First-principles data

Compound  Space group  Case  Functional  Calculated energy gap [eV]  lab value
orthorhombic CdSiAs2  No. 33  start: HSE06  GW (G0W0 from HSE06)  1.88  CdSiAs2 (chalcopyrite, I-42d): band gap 1.55 eV (298 K, direct)
KTaF6  R-3  -  PBE0  9.35  -
hexagonal LuBiF6  No. 174  -  DD-r2SCANH with spin-orbit coupling  7.53  -
monoclinic KCrWF7  No. 8  -  r2SCAN+U  1.92  -